Simulation summary

[rev-vdW-DF2//r2SCAN+rVV10] bare ruthenium(0001), reaction RuO4 → RuO3* + O* at a full inhibitor layer of benzenethiol (bound by PhSH → C6H5S* + ½ H2; 1.9 per nm²), less one molecule per cell,, slab cell with a surface area of 1.57 nm² (remark: not checked against measurements; from a constrained structure, not a true saddle; its electronic state is in doubt): transition-state energy relative to the separated reactants = -4.58 eV, ΔE‡ shift of the TS level by the inhibitor (inhibited − uninhibited, best site on each) = -0.04 eV
[transition-state theory on HSE06-D3(BJ)//r2SCAN+rVV10] adsorbate-free amorphous HfO2, reaction Mo(PhEt)2 → Mo(PhEt)* + PhEt (Mo(PhEt)2 = bis(ethylbenzene)molybdenum), 1.19 nm² supercell, gas pressure 10 Pa (remark: r2SCAN+rVV10 missed its lab check on sticking probabilities; a higher saddle may lie on the way; a lower path may exist; an unconfirmed saddle; an upper limit; crowded by its periodic images; its electronic state is in doubt; one patch of a glass that a learned potential made): log10(r_net / s⁻¹) per site at 150 °C, competing reactions neglected = -10.6, log10(r_net / s⁻¹) per site at 250 °C, competing reactions neglected = -6.2, log10(r_net / s⁻¹) per site at 350 °C, competing reactions neglected = -3.7, log10(r_net / s⁻¹) per site at 450 °C, competing reactions neglected = -3.4